Calculated properties

crystal; case; theory; remark; s-orbital spin population in the atom's PAW sphere [electrons]; α minus β p-electron population in the atom's PAW sphere [electrons]; d-orbital spin population in the atom's PAW sphere [electrons]
low-density non-crystalline InGaZnO4 (mass density 5.53 g/cm³); "In atom (neighbours O at 2.13, 2.16, 2.18, 2.20, 2.24 and 2.42 Å; nearest metal Zn at 3.27 Å; 3.95 Å from the defect) at an O vacancy holding one H (charge 0; as H on metal; the missing O was bonded to 2 In and 1 Ga; nearest metals Ga at 1.7 Å, In at 2.6 Å, Ga at 2.9 Å, Zn at 3.2 Å and Ga at 3.5 Å)"; HSE06 on r2SCAN geometries; "a learned potential made the glass; it may ionize in a larger cell; this form is never the stable one in HSE06"; 0.006; 0.002; 0.000